SbOCl [P4/nmm]
functional: HSE06+BSE
50th-percentile optical transition energy: 5.577 eV

cadmium zinc sulfide (Cd₄ZnS₅) [I4̄m2], -2.4% biaxial strain in the (001) plane, other dimensions held
functional: DFT-r2SCAN
50th-percentile optical transition energy: 6.509 eV
strain energy per atom: 13.24 meV per atom
mean biaxial stress (tension positive): -3.565 GPa